Au6CuAl2 (C2/m), +2.4% biaxial strain in the (001) plane | GGA-PBEsol | density of states within about 0.2 eV of the Fermi level: 0.287 states/eV per atom | energy relative to the unstrained cell: 6.041 meV/atom | mean in-plane stress, positive in tension: 2.760 GPa
orthorhombic La2AuCu (Pmc2_1) | PET-MAD-S 1.6 (machine-learned potential) (remark: doubtful: it relaxed to a cell whose proportions differ from the given one's by over 8%) | volume: 26.1 Å³/atom
cubic BSe (boron monoselenide) (F-43m) | RPA@r2SCAN | energy of formation: 0.91 eV/atom
Ag2BiGaSe4 (P-1), P-1 order | WC (remark: doubtful: it includes the strain energy of another functional's geometry) | energy relative to the C2/m order: -9.142 meV/atom
Mn2Au3 (I4/mmm) | revTPSS | net moment: 1.67 μB/atom
L12 PuAl3, +1.5% equibiaxial strain in (001) | HSE06 hybrid DFT (remark: doubtful: the result may have an error that comes from the set-up or the analysis) | largest spin moment on one atom: 5.069 μB
orthorhombic ordered SnNBr0.5I0.5 (Pmm2) | DFT-LDA | hole mass (harmonic mean over directions): 0.470 m_e
Sn3C6Si5 (R3m) | DFT-LDA (remark: doubtful: it includes the strain energy of another functional's geometry) | energy of formation: 0.79 eV/atom
NbIrSi (Pnma) | PET-MAD-S 1.6 (machine-learned potential) | bulk modulus: 229 GPa
tetragonal IrRu8 (I4/mmm) | GFN1-xTB (tight binding) (remark: without LO-TO splitting) | top optical phonon: 194 cm-1
tetragonal Ba3NaTa4Ir4 (I4mm) | PET-MAD-S 1.6 (machine-learned potential) | volume: 27.2 Å³/atom
trigonal La2CI2 (P-3m1), constrained to the Y2CI2 lattice | rev-vdW-DF2 | density of states within about 0.2 eV of the Fermi level: 0.405 states/eV per atom | shear modulus (Hill average): 29.95 GPa | Young's modulus (Hill average): 79.14 GPa | elastic constant C11: 113.8 GPa | elastic constant C12: 55.57 GPa | elastic constant C13: 48.56 GPa
chalcopyrite cadmium silicon diarsenide, -2.25% equibiaxial strain in (100) | r2SCAN meta-GGA | mean electron mass: 0.09 m_e
trigonal Hf3Pt2NiSi3 (P3m1) | PET-OMat-S (machine-learned potential) | bulk modulus: 147 GPa
monoclinic Rb2Si2Se5 (C2/c), -2.4% equibiaxial strain in (001) | PET-OMat-S (machine-learned potential) | energy relative to the unstrained cell: 2.032 meV/atom | mean in-plane stress, positive in tension: -0.386 GPa
TlGa2 (I4/mmm) | RPA@r2SCAN | energy of formation: 0.15 eV/atom
trigonal AgNi2InSb (P3m1) | PET-OMat-S (machine-learned potential) | bulk modulus: 102 GPa
rhombohedral ordered Hf0.5Ti0.5NiSi (R3m), -1.5% equibiaxial strain in (0001), other strain components zero | MACE-MPA-0+D3(BJ) (machine-learned potential) | energy relative to the unstrained cell: 8.563 meV/atom | mean in-plane stress, positive in tension: -6.462 GPa
monoclinic ordered GeSe0.75Te0.25 (Pm), uniaxially strained by +1.6% along [010] | DD-r2SCANH | calculated smallest direct gap: 1.107 eV
InTlF6 (R-3), on the lattice of BiTlF6 | GGA-PBEsol (remark: doubtful: it relaxed to a cell whose proportions differ from the given one's by over 8%) | mean electron mass: 0.45 m_e
monoclinic PtTa2Te6 (C2/m), pressure: 0.5 GPa | r2SCAN+D3(BJ) | lattice constant a: 17.15 Å | lattice constant b: 3.624 Å | lattice constant c: 8.033 Å | density: 9.126 g/cm³ | mean distance to the nearest neighbour: 2.718 Å | shortest distance from Te to its first shell of neighbours: 2.664 Å
rhombohedral ordered TiGa0.5Al1.5 (R-3m), constrained to the Hf2GaAl3 lattice | HSE03 | elastic constant C44: 75.74 GPa | Poisson's ratio (Hill average): 0.148 | longitudinal speed of sound in a polycrystal: 6.759 km/s | transverse speed of sound in a polycrystal: 4.344 km/s | elastic Debye temperature: 551.6 K
orthorhombic Fe5In (Cmmm) | mBEEF | spin polarisation near the Fermi level: -40.77 % | largest spin moment on one atom: 2.836 μB
tungsten bronze K2LaNb5O15, -2.4% equibiaxial strain in (001) | GW (G₀W₀@r2SCAN) | calculated smallest direct gap: 3.557 eV